Simulation summary

Na4VO4 in No. 82
functional: PET-OMat-S (machine-learned potential)
bulk elastic modulus: 34 GPa

TiCu in No. 38, under uniaxial strain of -2% in the [100] direction
functional: revTPSS
electronic DOS in a window of about ±0.2 eV centered on the Fermi energy: 1.018 states/eV per atom